{"compound": "Rh2LaSi2(100) slab", "space_group": "No. 139", "system": "d_slab = 8.2 Å", "method": "HSE06 hybrid DFT", "remark": "doubtful: it includes the strain energy of another functional's geometry", "surface energy [J/m²]": 1.67}
{"compound": "FePt4", "space_group": "I4/m", "system": "(110) surface, 13.0 Å film", "method": "MEAM (force field)", "surface energy [J/m²]": 2.67}
{"compound": "CaCu8As4", "space_group": "I4/m", "system": "(101) surface, 10.7 Å film", "method": "SevenNet-0 (machine-learned potential)", "surface energy [J/m²]": 0.74}
{"compound": "SrSnS2", "space_group": "P21/m", "system": "(010) surface, 10.4 Å film", "method": "PET-OMat-S (machine-learned potential)", "surface energy [J/m²]": 0.54}
{"compound": "AlIn2P3(110) slab", "space_group": "No. 36", "system": "d_slab = 11.9 Å", "method": "r2SCAN meta-GGA", "surface energy [J/m²]": 0.70}
{"compound": "MnRu3", "space_group": "Pmmn", "system": "(001) surface, 9.2 Å film", "method": "r2SCAN meta-GGA", "surface energy [J/m²]": 2.96}
{"compound": "NiMg5(101) slab", "space_group": "No. 123", "system": "d_slab = 9.0 Å", "method": "DFT-LDA", "remark": "doubtful: it includes the strain energy of another functional's geometry", "surface energy [J/m²]": 0.91}
{"compound": "AgTiZr(100) slab", "space_group": "No. 129", "system": "d_slab = 10.4 Å", "method": "r2SCAN+D3(BJ)-ATM", "surface energy [J/m²]": 2.05}
{"compound": "Ta2Se3(110) slab", "space_group": "No. 11", "system": "d_slab = 8.9 Å", "method": "r2SCAN meta-GGA", "surface energy [J/m²]": 1.17}
{"compound": "Tl2MgCl4(110) slab", "space_group": "No. 12", "system": "d_slab = 10.8 Å", "method": "vdW-DF-C09", "remark": "doubtful: it includes the strain energy of another functional's geometry", "surface energy [J/m²]": 0.39}
{"compound": "Al6Ni3Co2Ru(100) slab", "space_group": "No. 10", "system": "d_slab = 12.1 Å", "method": "CHGNet 0.3.0 (machine-learned potential)", "surface energy [J/m²]": 1.17}
{"compound": "Bi5Sb7", "space_group": "Cm", "system": "(010) surface, 13.2 Å film", "method": "DFT (PBEsol)", "remark": "doubtful: the cells may differ in a second way, such as a distortion that only some of them made, so their differences needn't come from the stated change", "surface energy [J/m²]": 0.42}
{"compound": "Y2Be2SiO7(100) slab", "space_group": "No. 113", "system": "d_slab = 7.3 Å", "method": "SevenNet-0 (machine-learned potential)", "surface energy [J/m²]": 1.12}
{"compound": "W2SrBaO8(100) slab", "space_group": "No. 119", "system": "d_slab = 7.8 Å", "method": "r2SCAN meta-GGA", "surface energy [J/m²]": 0.32}
{"compound": "IrRu3(11-20) slab", "space_group": "No. 187", "system": "d_slab = 5.4 Å", "method": "vdW-DF-cx", "remark": "doubtful: it includes the strain energy of another functional's geometry", "surface energy [J/m²]": 4.13}
{"compound": "Ga2CuAu4Sr(10-10) slab", "space_group": "No. 166", "system": "d_slab = 5.1 Å", "method": "HSE06 hybrid DFT", "remark": "doubtful: it includes the strain energy of another functional's geometry", "surface energy [J/m²]": 0.65}
{"compound": "AgPtY2(110) slab", "space_group": "No. 123", "system": "d_slab = 7.4 Å", "method": "r2SCAN+SOC", "surface energy [J/m²]": 1.07}
{"compound": "Ti6ZrGe4(0001) slab", "space_group": "No. 166", "system": "d_slab = 14.0 Å", "method": "PET-OMat-S (machine-learned potential)", "surface energy [J/m²]": 1.67}
{"compound": "ZnRh2Ge(110) slab", "space_group": "No. 123", "system": "d_slab = 6.4 Å", "method": "r2SCAN+D3(BJ)-ATM", "surface energy [J/m²]": 1.49}
{"compound": "SnFe2U2(100) slab", "space_group": "No. 127", "system": "d_slab = 3.6 Å", "method": "DFT-LDA", "remark": "doubtful: it includes the strain energy of another functional's geometry", "surface energy [J/m²]": 2.02}
{"compound": "Li2O", "space_group": "P42/mnm", "system": "(001) surface, 13.8 Å film", "method": "SevenNet-0 (machine-learned potential)", "surface energy [J/m²]": 1.04}
{"compound": "Ca2Pd3", "space_group": "P4/mbm", "system": "(100) surface, 3.5 Å film", "method": "MACE-MPA-0 (machine-learned potential)", "surface energy [J/m²]": 0.85}
{"compound": "AlInAsSb(100) slab", "space_group": "No. 31", "system": "d_slab = 15.1 Å", "method": "HSE06 hybrid DFT", "surface energy [J/m²]": 0.51}
{"compound": "Ga4Co5Mg(110) slab", "space_group": "No. 123", "system": "d_slab = 6.1 Å", "method": "r2SCAN meta-GGA", "remark": "doubtful", "surface energy [J/m²]": 1.47}
{"compound": "Ni6CoHf2(001) slab", "space_group": "No. 12", "system": "d_slab = 11.9 Å", "method": "DFT (PBEsol)", "surface energy [J/m²]": 2.50}
{"compound": "Ga5Rh6Sc(010) slab", "space_group": "No. 65", "system": "d_slab = 6.4 Å", "method": "optB88-vdW", "remark": "doubtful: it includes the strain energy of another functional's geometry", "surface energy [J/m²]": 1.47}
{"compound": "Zn3Cd2MgS6(10-10) slab", "space_group": "No. 157", "system": "d_slab = 11.7 Å", "method": "HSE06 hybrid DFT", "surface energy [J/m²]": 0.35}
{"compound": "AlCo2Ta2Sb(110) slab", "space_group": "No. 122", "system": "d_slab = 10.2 Å", "method": "r2SCAN+rVV10", "remark": "doubtful: it includes the strain energy of another functional's geometry", "surface energy [J/m²]": 2.76}
{"compound": "YNbSn", "space_group": "P4/nmm", "system": "(100) surface, 10.4 Å film", "method": "r2SCAN+rVV10", "surface energy [J/m²]": 1.73}
{"compound": "AlHg2AgS4(100) slab", "space_group": "No. 121", "system": "d_slab = 11.5 Å", "method": "r2SCAN+SOC", "remark": "doubtful: it includes the strain energy of another functional's geometry", "surface energy [J/m²]": 0.38}
{"compound": "Ga2Mg5Ca(010) slab", "space_group": "No. 71", "system": "d_slab = 12.6 Å", "method": "DFT (PBEsol)", "surface energy [J/m²]": 0.77}
{"compound": "Ru5Ir6Co", "space_group": "Immm", "system": "(001) surface, 5.7 Å film", "method": "PET-OMat-S (machine-learned potential)", "surface energy [J/m²]": 3.12}